Computed values

formula & symmetry & method & result \\
\hline
rhombohedral KPrTe2 & No. 166 & r2SCAN+rVV10 & incompressibility 30 GPa \\
tetragonal ScMgZr2O & No. 123 & DFT-r2SCAN & average interband ε₂ between 800 and 2500 nm 29 \\
FrAs4O6At & P6/mmm & r2SCAN+rVV10 & electron density-of-states effective mass 0.43 m_e; Nc at 300 K 7e+18 cm⁻³; E_CB2 − E_CB1 0.24 eV; hole mass 0.90 m_e; density of states effective mass of holes 3.9 m_e; effective density of states at the valence band edge at 300 K 2e+20 cm⁻³ \\
orthorhombic Mg2ZnSn2 & No. 72 & DFT-r2SCAN & real part ε1 of the complex permittivity for 633 nm light 4.4; imaginary dielectric function ε2(633 nm) 26 \\
AlZrSbO6 & P42nm & DFT-r2SCAN & bulk-to-shear modulus ratio 1.89; longitudinal sound velocity vL 8.11 km/s; S-wave velocity VS 4.52 km/s; mean sound velocity vm 5.03 km/s; Debye temperature TD 671 K; theoretical minimum κL 1.9 W/(m K) \\
Ti2CTe2 & P-3m1 & r2SCAN+rVV10 & heat of formation -0.77 eV per atom \\
monoclinic Y4AuAsTe2 & No. 10 & r2SCAN+rVV10 & ε″ (interband, 0.5 eV) 47; ε″ (interband, 0.75 eV) 26; ε″ (interband, 1 eV) 15; ε″ (interband, 1.25 eV) 9.2; ε″ (interband, 1.5 eV) 6.7; ε″ (interband, 2 eV) 4.8 \\
monoclinic Ca3S2Cl2 & No. 12 & r2SCAN+rVV10 & electron density-of-states effective mass 0.90 m_e; Nc at 300 K 2.1e+19 cm⁻³; E_CB2 − E_CB1 1.53 eV; hole mass 2.0 m_e; density of states effective mass of holes 5.2 m_e; effective density of states at the valence band edge at 300 K 3e+20 cm⁻³ \\